Crystal, Symmetry, Functional, Volume [Å³/atom]
InRbP, C2/m, r²SCAN, 29.1
SrZnBiF, P4/nmm, SevenNet-0 (machine-learned potential), 24.0
Ga2CuPd3, Ibam, r²SCAN, 14.6
GaMn3Hf2, P63/mmc, SevenNet-l3i5 (machine-learned potential), 14.7
TlLa5Se4, I4/m, PET-MAD-S 1.6 (machine-learned potential), 29.5
Ti2VTa3Ge3, Amm2, optPBE-vdW, 16.3
CaPdAlSi2, I-4m2, r²SCAN, 17.5
BaSrBiF2, I4mm, DFT-LDA, 24.4
Pd2NiCoZr2Ge3, Amm2, GGA-PBEsol, 15.2
GaAuTe3, P-1, GGA-PBEsol, 28.8
Ga6P2As3Sb, Pmm2, AM05, 23.1
Pd3Rh3Sc5Y, Imm2, GGA-PBEsol, 17.3